Calculated properties

Crystal  Symmetry  Case  Method  Remark  Result
IrBi2  P21/c  p-type transport  r2SCAN with spin–orbit coupling  The undoped crystal's own electrons and holes change the coefficient by 10 μV/K or more up to 10²⁰ per cm³ at 300 K, up to 10²⁰ at 600 K and up to 10²¹ at 900 K, and the second set's often at heavier doping and lower temperature too. Those values, of which some even have their sign reversed, hang on the overlap, and on giving electrons and holes the same relaxation time. HSE06 gives these bands a gap of 0.07 eV  S at carrier concentration 1e+18 cm⁻³ and T = 300 K 28 uV/K; S at carrier concentration 1e+19 cm⁻³ and T = 300 K 51 uV/K; S at carrier concentration 1e+20 cm⁻³ and T = 300 K 117 uV/K; S at carrier concentration 1e+21 cm⁻³ and T = 300 K 61 uV/K
Lu2Ta2O7  Fd-3m  p-type transport  r2SCAN with spin–orbit coupling  The undoped crystal's own electrons and holes change the coefficient by 10 μV/K or more up to 10²⁰ per cm³ at 300 K, up to 10²¹ at 600 K and up to 10²¹ at 900 K, and the second set's often at heavier doping and lower temperature too. Those values hang on the overlap, and on giving electrons and holes the same relaxation time. r2SCAN can close a real gap. HSE06 gives these bands no gap  S at carrier concentration 1e+18 cm⁻³ and T = 300 K 23 uV/K; S at carrier concentration 1e+19 cm⁻³ and T = 300 K 23 uV/K; S at carrier concentration 1e+20 cm⁻³ and T = 300 K 22 uV/K; S at carrier concentration 1e+21 cm⁻³ and T = 300 K 19 uV/K
WOBr4  I4  at 300 K  r2SCAN+rVV10  -  single-grain lattice thermal conductivity κl (a axis, 100 nm grain) 0.63 W/(m·K); b-axis lattice thermal conductivity of a single 100 nm grain 0.63 W/(m·K); phonon thermal conductivity in the c direction inside one 100 nm grain 5.0 W/(m·K)
CaCr2Se4  P2/m  300 K  r2SCAN meta-GGA  -  third-order force as a percentage of the second-order force for classical thermal displacements 17; four-phonon percentage of the total scattering rate of heat-carrying phonons 6; off-diagonal contribution to lattice thermal conductivity in percent 2